Computed values

monoclinic ZrO2 (P21/c), Zn on Zr's site, net spin 1 μB at charge -1 and 0 μB at charge -2 | r2SCAN meta-GGA (remark: one charge is never the lowest (negative U); from an extrapolated curve; such values missed their lab check) | ΔE_rel at q = -1, initial geometry q = -2 0.69 eV | mean number of phonons emitted (Huang–Rhys factor) on relaxing in charge state -1 from the charge -2 geometry 18